First-principles data

Crystal  System  Theory  Remark  ΔE vs. wurtzite (B4) [meV per formula unit]
h-BN-like GaN with 25% Yb substitution on the cation sublattice, layers constrained to be planar  zero pressure, one Ga$_{36}$Yb$_{12}$N$_{48}$ SQS  HSE06 on r2SCAN+rVV10 geometries  not checked against measurements  307.7
zinc blende AlN co-doped with 25% Zn and 25% Zr on the cation sites  zero pressure, one Al$_{24}$Zn$_{12}$Zr$_{12}$N$_{48}$ SQS  HSE06 on r2SCAN+rVV10 geometries  not checked against measurements  69.4
Ca-Zr co-doped h-BN-like AlN (4.17% Ca, 4.17% Zr of cation sites), constrained to be planar  zero pressure, one Al$_{44}$Ca$_{2}$Zr$_{2}$N$_{48}$ SQS  HSE06 on r2SCAN+rVV10 geometries  not checked against measurements  195.8
Ti-doped rocksalt Al$_{0.75}$Sc$_{0.25}$N with Ti on 12.5% of cation sites and charge-compensating cation vacancies on 4.17%  zero pressure, one Al$_{28}$Sc$_{12}$Ti$_{6}$N$_{48}$ SQS  HSE06 on r2SCAN+rVV10 geometries  the same calculation in r2SCAN+rVV10 missed its lab check  47.1
zinc blende GaN with Sr on 12.5% of the cation sites and Ti on 12.5% of the cation sites  stress-free, one quasi-random Ga36Sr6Ti6N48 cell  HSE06 on r2SCAN+rVV10 geometries  not checked against measurements; sensitive to the k-mesh or electronic state  28.6
zb-GaN:Sc with Sc on 25% of cation sites  zero pressure, one Ga$_{36}$Sc$_{12}$N$_{48}$ SQS  HSE06 on r2SCAN+rVV10 geometries  not checked against measurements  40.6
layered hexagonal Al$_{0.67}$Sc$_{0.33}$N (layers constrained to be planar) doped with 18.8% Be on the cation sublattice and charge-compensated by 6.25% vacancies on the N sublattice  zero pressure, one Al$_{23}$Sc$_{16}$Be$_{9}$N$_{45}$ SQS  r²SCAN  not checked against measurements  82.2
rock salt AlN with Mg on 4.17% of the cation sites and Si on 4.17% of the cation sites  stress-free, one quasi-random Al44Mg2Si2N48 cell  LDA  the same calculation in r2SCAN+rVV10 missed its lab check  207.1